- Mn₂CoPb (F4̄3m), same cell size and shape as Mn₂CoGe: rev-vdW-DF2+SOC (remark: doubtful) D(E) averaged from about 0.2 eV below to about 0.2 eV above EF 1.199 states/eV per atom, largest local magnetic moment (spin contribution) 2.960 μB, maximum absolute local orbital moment 0.085 μB
- Y₂FeCo₃ (R3̄m): PBEsol D(E) averaged from about 0.2 eV below to about 0.2 eV above EF 1.083 states/eV per atom, spin polarization near the Fermi level -37.83 %, largest local magnetic moment (spin contribution) 2.172 μB, MAE per atom (> 0 for easy axis) -0.116 meV/atom, MCA energy density (+ easy axis, − easy plane) -1.257 MJ/m³, local orbital moment on the most magnetic species 0.052 μB
- Pt3Fe4 (I4/mmm): PBEsol D(E) averaged from about 0.2 eV below to about 0.2 eV above EF 0.955 states/eV per atom, spin polarization near the Fermi level -50.90 %, largest local magnetic moment (spin contribution) 2.745 μB
- PdGeSe₄ (P2/m): LDA D(E) averaged from about 0.2 eV below to about 0.2 eV above EF 0.233 states/eV per atom
- Rb₂NbCl₆ (Fm3̄m): rSCAN D(E) averaged from about 0.2 eV below to about 0.2 eV above EF 1.145 states/eV per atom
- LiIr₂AgO₆ (R3), ε_[112̄0] = +1%, uniaxial: BEEF-vdW D(E) averaged from about 0.2 eV below to about 0.2 eV above EF 0.659 states/eV per atom
- Sc₃Sn₂N₄ (R3̄m): N12 D(E) averaged from about 0.2 eV below to about 0.2 eV above EF 0.289 states/eV per atom
- In₄GeS₃ (I4/mmm), at p = 0.5 GPa: PBEsol D(E) averaged from about 0.2 eV below to about 0.2 eV above EF 0.260 states/eV per atom
- SnHfMoS₆ (P3m1), at p = 4 GPa: HISS D(E) averaged from about 0.2 eV below to about 0.2 eV above EF 0.135 states/eV per atom
- ordered W₀.₅Mo₀.₅ (Cmm2): PBEsol D(E) averaged from about 0.2 eV below to about 0.2 eV above EF 0.562 states/eV per atom
- Pd2Cu2Sn (C2/m): LAK D(E) averaged from about 0.2 eV below to about 0.2 eV above EF 0.361 states/eV per atom
- nickeline (NiAs), ε_biax = +2.25% in the (0001) plane: LDA D(E) averaged from about 0.2 eV below to about 0.2 eV above EF 0.609 states/eV per atom, mean Fermi velocity ⟨vF⟩ 5.230 10⁵ m/s, E_strain 10.09 meV/atom, average in-plane stress (tensile positive) 5.210 GPa
- CuAgSe₃ (C2): PBEsol D(E) averaged from about 0.2 eV below to about 0.2 eV above EF 0.527 states/eV per atom
- O3-CoO₂: r2SCAN+rVV10 D(E) averaged from about 0.2 eV below to about 0.2 eV above EF 0.664 states/eV per atom, mean Fermi velocity ⟨vF⟩ 1.766 10⁵ m/s, spin polarization near the Fermi level -97.82 %, largest local magnetic moment (spin contribution) 0.713 μB
- Y₃GaSe₂ (Immm), at p = 6 GPa: SCAN D(E) averaged from about 0.2 eV below to about 0.2 eV above EF 0.194 states/eV per atom
- Ti3Ge (Pm-3n): AM05 D(E) averaged from about 0.2 eV below to about 0.2 eV above EF 1.498 states/eV per atom
- ThFe2Si2 (I4/mmm), -1.2% uniaxial strain along [100]: PBEsol D(E) averaged from about 0.2 eV below to about 0.2 eV above EF 0.643 states/eV per atom, E_strain 1.275 meV/atom, tension-positive uniaxial stress -2.260 GPa
- Hf₃Sn (Pm3̄m): LDA D(E) averaged from about 0.2 eV below to about 0.2 eV above EF 1.043 states/eV per atom, mean Fermi velocity ⟨vF⟩ 3.260 10⁵ m/s, isotropic shear modulus μ (Hill approximation) 50.06 GPa, modulus of elasticity (Hill average) 132.9 GPa, elastic tensor component C11 156.1 GPa, elastic tensor component C12 113.8 GPa
- Nb₆MgPd₃ (Amm2): HSE06 D(E) averaged from about 0.2 eV below to about 0.2 eV above EF 0.547 states/eV per atom
- IrNi₂Sn (P4/mmm): PBEsol D(E) averaged from about 0.2 eV below to about 0.2 eV above EF 1.094 states/eV per atom, mean Fermi velocity ⟨vF⟩ 2.043 10⁵ m/s
- In5N3As2 (I4/mmm), at 3 GPa: PBEsol D(E) averaged from about 0.2 eV below to about 0.2 eV above EF 0.382 states/eV per atom
- ordered Ta₀.₂₅Nb₀.₇₅As₀.₅P₀.₅ (C2), ε_biax = +4.5% in the (001) plane: LDA D(E) averaged from about 0.2 eV below to about 0.2 eV above EF 0.213 states/eV per atom
- TiTa₇ (P4/mmm), ε_[001] = +2%, uniaxial: LAK D(E) averaged from about 0.2 eV below to about 0.2 eV above EF 1.393 states/eV per atom
- cubic TiO: LAK D(E) averaged from about 0.2 eV below to about 0.2 eV above EF 0.654 states/eV per atom, mean Fermi velocity ⟨vF⟩ 5.607 10⁵ m/s, relative energy E_rel (reference: P6̄2m structure) 364.6 meV/atom
- Mg2HfBiO6 (R3), +1.2% biaxial strain in the (0001) plane: r2SCAN D(E) averaged from about 0.2 eV below to about 0.2 eV above EF 0.486 states/eV per atom, E_strain 3.076 meV/atom, average in-plane stress (tensile positive) 3.642 GPa
- MnFeSe₂ (P4̄m2): PBEsol+SOC D(E) averaged from about 0.2 eV below to about 0.2 eV above EF 0.692 states/eV per atom, largest local magnetic moment (spin contribution) 2.023 μB, maximum absolute local orbital moment 0.051 μB
- BaCu2AlS4 (I-42m): PBEsol D(E) averaged from about 0.2 eV below to about 0.2 eV above EF 0.461 states/eV per atom
- L12 UAl₃: r2SCAN (remark: not the ground state) D(E) averaged from about 0.2 eV below to about 0.2 eV above EF 0.656 states/eV per atom, spin polarization near the Fermi level 39.94 %, largest local magnetic moment (spin contribution) 2.236 μB
- Mo₂NbTe₆ (C2/m), same cell size and shape as Mo₂VTe₆: r2SCAN+rVV10 D(E) averaged from about 0.2 eV below to about 0.2 eV above EF 0.451 states/eV per atom, spin polarization near the Fermi level 9.73 %, largest local magnetic moment (spin contribution) 0.497 μB
- Hf5MoCo4 (P4/mmm): PBEsol+SOC D(E) averaged from about 0.2 eV below to about 0.2 eV above EF 0.908 states/eV per atom, largest local magnetic moment (spin contribution) 0.828 μB, maximum absolute local orbital moment 0.059 μB
- FeRhAl2 (P4/mmm), on the lattice of FeCoAl2: PBEsol D(E) averaged from about 0.2 eV below to about 0.2 eV above EF 0.641 states/eV per atom, mean Fermi velocity ⟨vF⟩ 3.393 10⁵ m/s, spin polarization near the Fermi level -38.71 %, isotropic shear modulus μ (Hill approximation) 151.8 GPa, modulus of elasticity (Hill average) 385.4 GPa, elastic tensor component C11 438.2 GPa
- ScNiCr₂O₆ (R3), -3.6% axial strain along [112̄0] at fixed cross-section: PBEsol D(E) averaged from about 0.2 eV below to about 0.2 eV above EF 0.466 states/eV per atom, spin polarization near the Fermi level 99.91 %, largest local magnetic moment (spin contribution) 2.394 μB, E_strain 14.62 meV/atom, tension-positive uniaxial stress -13.16 GPa